Computed values

r2SCAN+rVV10, against HSE06's band edges predicts that K on Ba's site in BaLaHOF2 (R-3m) has a deepest defect transition level, from the nearer of the VBM and CBM of 1.49 eV, a donor ionization energy of 3.43 eV and an acceptor ionization energy ΔE$_A$ from the valence band edge of 1.49 eV.
r2SCAN+rVV10, against HSE06's band edges predicts that interstitial H in 2H-MoSe2 (P63/mmc) has a deepest defect transition level, from the nearer of the VBM and CBM of 0.49 eV, a donor ionization energy of 0.49 eV and an E$_f$(H_i⁺, E$_F$ = E$_{VBM}$) of 0.96 eV.
r2SCAN+rVV10, against HSE06's band edges predicts that an interstitial hydrogen atom in BeTe (#186) has a deepest defect transition level, from the nearer of the VBM and CBM of 0.73 eV, a donor ionization energy of 2.14 eV, an acceptor ionization energy ΔE$_A$ from the valence band edge of 0.73 eV and an E$_f$(H_i⁺, E$_F$ = E$_{VBM}$) of 1.66 eV.
r2SCAN+rVV10, against HSE06's band edges predicts that arsenic replacing selenium in B3 BeSe has a deepest defect transition level, from the nearer of the VBM and CBM of 1.16 eV, an acceptor ionization energy ΔE$_A$ from the valence band edge of 1.16 eV, a classical barrier for nonradiative carrier capture of 1.93 eV and an E$_{peak}$ of the acceptor emission of 1.86 eV.
r2SCAN+rVV10, against HSE06's band edges predicts that interstitial H in InAl7Sb8 (C2) has a deepest defect transition level, from the nearer of the VBM and CBM of 0.57 eV, a donor ionization energy of 1.18 eV, an acceptor ionization energy ΔE$_A$ from the valence band edge of 0.57 eV and an E$_f$(H_i⁺, E$_F$ = E$_{VBM}$) of 1.36 eV.
r2SCAN+rVV10, against HSE06's band edges predicts that arsenic replacing selenium in Cd$_3$HgSe$_4$ (#215) has a deepest defect transition level, from the nearer of the VBM and CBM of 0.47 eV and an E$_A$ − E$_V$ of the dopant of 0.47 eV.
r2SCAN+rVV10, against HSE06's band edges predicts that an interstitial hydrogen atom in B$_2$AsP (#115) has a deepest defect transition level, from the nearer of the VBM and CBM of 0.67 eV, a donor ionization energy of 1.13 eV, an acceptor ionization energy ΔE$_A$ from the valence band edge of 1.48 eV and an E$_f$(H_i⁺, E$_F$ = E$_{VBM}$) of 2.34 eV.
r2SCAN+rVV10, against HSE06's band edges gives an interstitial hydrogen atom in AlGaBe$_2$SbAsTe$_2$ (#4) a deepest defect transition level, from the nearer of the VBM and CBM of 0.55 eV, a donor ionization energy of 1.38 eV, an acceptor ionization energy ΔE$_A$ from the valence band edge of 0.55 eV and an E$_f$(H_i⁺, E$_F$ = E$_{VBM}$) of 1.27 eV.
a hydrogen-like model (on r2SCAN+rVV10's band mass) gives zinc replacing indium in In$_4$CdP$_4$S (#160) (remark: a hydrogen-like estimate) a deepest defect transition level, from the nearer of the VBM and CBM of 0.05 eV and an E$_A$ − E$_V$ of the dopant of 0.05 eV.
r2SCAN+rVV10, against HSE06's band edges predicts that Ge on As's site in MgCdSn2As4 (I-4) has a deepest defect transition level, from the nearer of the VBM and CBM of 0.26 eV, an acceptor ionization energy ΔE$_A$ from the valence band edge of 0.26 eV, a classical barrier for nonradiative carrier capture of 0.45 eV and an E$_{peak}$ of the acceptor emission of 0.46 eV.
r2SCAN+rVV10, against HSE06's band edges predicts that germanium replacing arsenic in Al$_7$LiAs$_6$S$_2$ (#115) has a deepest defect transition level, from the nearer of the VBM and CBM of 0.64 eV and an E$_A$ − E$_V$ of the dopant of 0.64 eV.
r2SCAN+rVV10, against HSE06's band edges gives an interstitial hydrogen atom in Be$_8$Zn$_2$PoTe$_9$ (#1) a deepest defect transition level, from the nearer of the VBM and CBM of 0.76 eV, a donor ionization energy of 1.84 eV, an acceptor ionization energy ΔE$_A$ from the valence band edge of 0.76 eV and an E$_f$(H_i⁺, E$_F$ = E$_{VBM}$) of 1.38 eV.